Al$_{3}$CuIrAg (P2/m) (on the lattice of RuIrCuAl3) was studied in PBEsol+SOC, where its electronic DOS in a window of about ±0.2 eV centered on the Fermi energy equals 0.352 states/eV per atom.